Simulation summary

| formula | space group | case | functional | remark | V/N [Å³ per atom] |
|---|---|---|---|---|---|
| cubic GaCoRuTa | F-43m | -1% biaxial strain parallel to (111) | DFT-LDA | - | 13.2 |
| tetragonal HfScP2 | P4/mmm | - | PET-OMAD-S (machine-learned potential) | - | 17.6 |
| trigonal Al3InN2P2 | P3m1 | - | LAK | - | 16.8 |
| rhombohedral HgZn3MnZr | R3m | uniaxial [0001] strain of +2.4% | GGA-PBEsol | - | 16.0 |
| tetragonal Fe5ZrSc4 | P4/mmm | at 2 GPa | CHGNet 0.3.0 (machine-learned potential) | - | 15.0 |
| orthorhombic SnTeSe | Pmn2_1 | - | PET-OMat-S (machine-learned potential) | doubtful: it relaxed to a cell whose proportions differ from the given one's by over 8% | 33.5 |
| triclinic SrAs2Se3S | P1 | P1 ordering, 41% unlike pairs | GGA-PBEsol | - | 27.4 |
| rhombohedral Li4CdAs2 | R-3m | - | DFT-LDA | - | 16.1 |